At the PBEsol level, CoPt2Cu3 [Pmmm] (+1.5% biaxial strain in the (001) plane) shows a mean in-plane stress σ∥ (positive = tensile) of 5.052 GPa.